Compound	Space group	Method	Remark	Result	measured
CsLuO2	P63/mmc	HSE06	-	theoretical direct band gap 4.44 eV	-
Cs2Ba3GeCl4	I4/mmm	HSEsol	-	theoretical band gap 0.00 eV	-
Sr3Be2O5	P21/c	HSE06	-	V/N 14.0 Å³/atom	-
Cs2 F6 S1	Pc	r2SCAN	-	net magnetization 0.00 Bohr magnetons per atom	-
Cs3 Mn1 S4	P-42<sub>1</sub>c	PBE	-	V/N 36.6 Å³/atom	-
Ca1 Fe1 O6 Si2	C2/c	PBE	-	formation enthalpy -2.49 eV/atom	formation enthalpy = -2845.4 kJ/mol (hedenbergite, 298 K)
K2Sn2O3	I213	HSE06	-	net magnetization 0.00 Bohr magnetons per atom	-
Ca1 Mn1 O2	C2/c	a study of an altermagnet's splitting in HSE06 (with r²SCAN+U's k-mesh correction)	from a coarse k-mesh	HSE06 mean altermagnetic band splitting 0.029 eV	-